compound & symmetry & system & method & remark & result \\
\hline
HfZrO4 & Pc & substitutional Co impurity at the Hf site (Co_Hf), M_tot = 2 μ_B at q = +1, M_tot = 3 μ_B at q = 0, metastable state at q = 0 & r2SCAN & the same atoms are lower as another defect; a lower electronic state was found; from an extrapolated curve; such values missed their lab check & ΔE_rel at q = +1, initial geometry q = 0 0.93 eV; Huang–Rhys factor for lattice relaxation after the charge-state change 0 → +1, evaluated in charge state +1 24 \\
Al dopant on the Hf site at the 180° (010) domain wall in orthorhombic Pca2_1 Hf0.5Zr0.5O2 & - & wall propagation with O ions staying in their original cation tetrahedra, tetragonal pattern conserved, in-register polar layers, layer-by-layer cation alternation along the c axis, defect in charge state -1 at (0, 0, 0) of the nonpolar parent phase's cell, 1 defect per 53 Å² of domain wall & r²SCAN+rVV10 & not checked against measurements; the wall slides freely from some places; uncorrected for its images' field, which can attract the wall & overall energy barrier for the domain wall to pass the defect, easier direction 0.523 eV; Ea for domain-wall motion past the defect (overall, hard direction) 0.523 eV \\
Mo(CO)6 adsorbed on Si-terminated tetragonal MoSi2(112) precovered with 15.7 Si per nm² & - & 1.65 nm² cell & rev-vdW-DF2 & the surface itself rearranges; the layer rearranges into a lower form than its reference; the search may have missed a lower arrangement of the layer; the layer is metastable & net Bader charge of the adsorbate -0.07 e; work-function difference between the surface with and without the adsorbate 0.06 eV; harmonic ν_max of the adsorbate 2096 cm⁻¹ \\
IrAl & Pm-3m & platinum on an aluminum site at an antiphase domain boundary lying on (110), 1/2[1-11] translation, with the structure then moved off ideal parallel to the fault plane & PBEsol on r²SCAN geometries & not checked against measurements; the reference site may not be converged & ΔE_seg (site adjacent to the fault plane, nearest position, negative = segregation favored) -0.327 eV \\
the gas-phase dissociation TeCl(NMe2) → TeCl + NMe2 & - & - & ωB97M-V//ωB97X-D3(BJ) & not checked against measurements & ΔE_diss(0 K) 1.92 eV \\
interstitial H in a non-crystalline In-Ga-Zn mixed oxide (In:Ga:Zn = 2:1:1 by moles of metal) & - & simulation cell of 171 atoms, sample ID 1, Fermi level at the conduction band bottom, energies vs. ½H2 & DD-PBE0 & a learned potential made the glass; not checked against measurements & E_form (q = +1, most stable site) -0.74 eV; energy of formation at the most favourable site (charge -1, only the hydride included at -1) 0.35 eV \\
aqueous complexation reaction [In(H2O)6]³⁺ + C3H6NO3⁻ = [In(C3H6NO3)(H2O)4]²⁺ + 2 H2O & - & ligand, in any protonation state: L-serinate & r²SCAN-D4/SMD//B3LYP-D4 with no outer waters & the same calculation in ωB97M-V/SMD missed its lab check; the method's mean absolute error on like measurements is 8.8 log units & common logarithm of the equilibrium binding constant at 25 °C 19.4 \\
Ga-Zn-O in the amorphous phase (Ga:Zn at. ratio 1:5) & - & O atom (bonded to 4 Zn; 3.01 Å from the defect) at an O vacancy (charge 0; the missing O was bonded to 1 Ga and 3 Zn; nearest metals Zn at 1.3 Å, Zn at 1.6 Å, Zn at 1.8 Å, Ga at 2.3 Å and Zn at 3.3 Å) & r2SCAN & such values missed their lab check; a learned potential made the glass & ¹⁷O QCC (C_Q) 1.77 MHz; electric field gradient asymmetry parameter 0.53 \\
thermal ALD of Ru on Ru(0001) from RuO4, then HI, then H2 & - & doses: 10 Pa for 2 s then 100 Pa for 10 s then 100 Pa for 10 s, with 5 s purges & a mean-field microkinetic model on optB88-vdW//rev-vdW-DF2 (worse than guessing on published processes) & this model missed its lab check & minimum ALD-window substrate temperature (50–400 °C scanned) 125 °C; atomic layer deposition window, upper temperature (scanned 50–400 °C) 400 °C \\
activated complex in the gas-phase reaction between Al(CH3)3 and cyclic OSiH2OSiH2OSiH2OSiH2 yielding Al(OSiH2OSiH2OSiH2OSiH2CH3)(CH3)2 & - & singlet path; second reactant: a molecular model of a siloxane ring of four Si; surface modeled: silica & ωB97X-D3(BJ) & - & distance between the Si and C atoms of the bond being made 2.08 Å; Mayer bond order of the forming Si-C bond 0.77 \\
gas-phase reaction Mg(iPr)2 → MgH(iPr) + propene & - & - & CCSD(T)//PBE0-D3(BJ) & not checked against measurements & molar enthalpy of reaction, Δ_rH_m, at 298 K 72.6 kJ/mol \\
the gas-phase dissociative electron attachment e⁻ + Mg(iPr-amd)2 → Mg(iPr-amd) + iPr-amd⁻ & - & iPr-amd: N,N'-diisopropylacetamidinato & B2GP-PLYP-D3(BJ)//ωB97X-D3(BJ) & not checked against measurements & thermodynamic threshold (T = 0 K) 2.76 eV \\
low-density amorphous InGaZnO4 (5.53 g/cm³) & - & O vacancy holding one H (charge 0; as H on metal; the missing O was bonded to 1 In and 2 Ga; nearest metals Ga at 1.7 Å, In at 2.3 Å, Ga at 2.5 Å, Ga at 3.5 Å and Zn at 3.6 Å) & HSE06 on r²SCAN geometries & not checked against measurements; a learned potential made the glass; it may ionize in a larger cell; this form is never the stable one in HSE06 & standard deviation σ of the entire In, Ga and H hyperfine pattern in ESR 383.9 mT; standard deviation σ of the entire In, Ga and H hyperfine pattern in ESR after removing the nucleus with the largest contribution 14.5 mT; spin participation ratio (as a fraction of a cell of about 170 atoms) 0.039 \\
InAl7N8 & Cm & substitutional As impurity at the In site (As_In), atomically ordered alloy & r²SCAN with HSE06 band edges & - & zero-phonon energy for hole capture at a centre of charge 0 3.09 eV; dFC (hole capture, initial charge state 0) 1.34 eV; average vibrational quantum for hole capture by a center of charge 0 57 meV; lower limit of the Huang-Rhys parameter for hole capture at q = 0 23.6; classical energy barrier for hole capture by multiphonon emission at charge 0 0.58 eV; spectral width of the emission at T = 300 K (h⁺ capture, initial q = 0) 0.73 eV \\
an isolated pair of neutral F and Re atoms & - & lowest electronic state found, relative to the separate atoms & scalar-relativistic MP2 & not checked against measurements; lacks spin-orbit coupling, which matters here & interaction energy at a separation of 1.4 Å 2.871 eV; interaction energy at a separation of 1.5 Å -0.811 eV; interaction energy at a separation of 1.6 Å -2.800 eV \\
gas-phase reaction between WOF4 and BH3 yielding the addition product WH(BH2O)F4 & - & - & CCSD(T)//ωB97X-D3(BJ) & not checked against measurements; its basis overbinds saddles with such heavy atoms, so the barrier is probably too low & relative enthalpy ΔH of the singlet TS in step 1 of 2 at 298 K (separated reactants as zero) 7.3 kJ/mol \\
a-InGaZnO (In:Ga:Zn = 2:3:1) & - & O atom (bonded to 2 Ga and 1 Zn at 1.83 to 2.00 Å), pristine structure from quench run 1 & r2SCAN & such values missed their lab check; a learned potential made the glass & ¹⁷O QCC (C_Q) 4.23 MHz; electric field gradient asymmetry parameter 0.89 \\
amorphous HfO2 with 6.7 OH per nm² & - & reaction O-H* + HfCp(NMe2)3 → O-Hf(C5H5)(NMe2)2* + HNMe2 (HfCp(NMe2)3 = (cyclopentadienyl)tris(dimethylamido)hafnium) at a full inhibitor layer of trichloro(propyl)silane (bound by Si(nPr)Cl3 + H* → SiC3H7Cl2* + HCl; 2.5 per nm²), 1.19 nm² cell & r²SCAN+rVV10 & not checked against measurements; one patch of a glass that a learned potential made & reaction energy including product desorption, relative to the separated reactants 1.41 eV \\
Cl-substituted rutile SnO2(110) (initially bare, 4.7 O/nm² replaced, 2 Cl per O) & - & 1.29 nm^2 surface supercell & r²SCAN+rVV10 & from a provisional projection; sensitive to the slab's thickness & initial-state average ICOHP of the back bonds to O left unbroken, for surface Sn that gains 1 added Cl neighbours -5.00 eV; average Sn-O back-bond ICOHP after surface modification (unbroken bonds, surface Sn with 1 added Cl) -4.36 eV \\
Mo (110), bare & - & reaction [C2H5O]* + MoO2Cl2 → Cl* + [C2H5O]MoO2Cl* at a full inhibitor layer of ethanol (bound by EtOH → C2H5O* + ½ H2; 5.9 per nm²), simulation cell cross-section 1.54 nm² & r²SCAN+rVV10 & not checked against measurements; other bonds change too & adsorbed-product state energy with respect to the isolated reactants -3.50 eV \\
aqueous half-reaction [Ce(OH)(H2O)7]³⁺ + H2O + e⁻ ⇌ [Ce(OH)(H2O)8]²⁺ & - & - & r²SCAN-D4/SMD//B3LYP-D4 with 12 explicit outer waters & the method's mean absolute error on like measurements is 0.30 V; Ce's f orbital was held fixed, which can move it by several kJ/mol & standard half-cell reduction potential versus SHE 0.73 V \\
bare RuAl(110) surface & - & intact adsorbed W(CO)6, adsorbed at an areal density of 1.00/nm² & r²SCAN on r²SCAN+rVV10 geometries & at best metastable, as a reacted form is lower & post-adsorption work function φ 5.37 eV \\
fourth transition state in the aqueous cleavage of the In-O bond of In(OH)2(H2O)-OZn(OH)(H2O)2 (a cluster model of an oxide of In, Ga, Zn or Sn, such as IGZO or ITO) by HF2⁻ & - & 3 further explicit waters, etchant at 1 mol/L, a path on which the metal first binds the new group; at this point: In-O breaks & B3LYP-D4/C-PCM & - & In–O distance to the leaving group 3.272 Å; absolute value of the imaginary frequency 101 cm⁻¹ \\
α-quartz SiO2 & P3221 & C–P defect pair (C_Si–P_Si), charge +1, atom: C with 3 O at 1.28 to 1.29 Å, part of the defect & PBEsol ΔSCF on r²SCAN geometries & such values missed their lab check; less sure, as charge may have moved towards the hole & C 1s binding energy minus that of carbon substituting for silicon in charge state 0 0.76 eV \\